Compound, System, Theory, Remark, Result
2H-aluminium nitride, "O incorporated on the N sublattice, q = -1, point group Cs", HSE06 at r²SCAN's lattice, -, minimum O-Al bond distance at the defect site 1.751 angstrom
O-modified Al(100) (3.1 O nm⁻² added to the bare surface), "recoil ejection of O from the surface, single trajectory, topmost O bonded to 3 Al atoms of the slab and given 10.07 eV of kinetic energy along the outward normal, 1.27 nm² supercell, T = 0 K", r²SCAN molecular dynamics, -, peak pull-back force F_max(O) 5.22 eV/Å; oxygen height increase Δh at peak force 1.07 angstrom; angle between the flight direction and the surface normal as the O comes clear 21 deg; E_∥ of O as it clears the surface 0.11 eV; total kinetic energy of the slab atoms at the moment the O comes clear 0.74 eV; max. displacement in the slab as the O gets clear 1.26 angstrom
Pca2₁ ZrO2 with La on 9.38% and V on 9.38% of the cation sites, "cell and ions relaxed to zero stress, single Zr26La3V3O64 SQS cell, single-domain state, 1 along the long axis, 3 along P measured from the fluorite phase", LDA, not checked against measurements, stiffness coefficient C44 65 GPa; stiffness coefficient C55 47 GPa; stiffness coefficient C66 83 GPa
defect complex of N_O and H near the interface of amorphous SiO2 on amorphous InGaZnO4, at a depth of 1.3 Å in amorphous InGaZnO4 from interface 1, r²SCAN, one site in one model; not checked against measurements, "energy gain on capture of a free H atom (positive if bound) without change of the charge state 0 4.63 eV; binding energy of H relative to a free H atom (positive if bound), Fermi level at the CBM of amorphous InGaZnO4 4.44 eV"